DFT (PBE) gives AgCoFePb (F-43m) (remark: doubtful) a density of states within about 0.2 eV of the Fermi energy of 0.632 states/eV per atom and a spin polarization ratio near the Fermi energy of -46.58 %.